Computed values

[PBEsol on HSE06 geometries] wurtzite GaN (P63mc), Ga on N's site, charge -1, spin 1/2, about Cs symmetry, nucleus: Ga with 4 N at 1.92 to 1.96 Å, 4.99 Å from the atom with the most spin, mean of 2 alike: ⁶⁹Ga quadrupole coupling constant = 5.63 MHz, Voronoi spin population of the atom = 0.008 electrons